First-principles data

At the PBEsol level, YNiAl4 [Cmcm] shows an atomic volume of 16.9 Å³/atom.
At the r2SCAN level, Tl2Mn2O7 [Fd-3m] shows an atomic volume of 11.1 Å³/atom.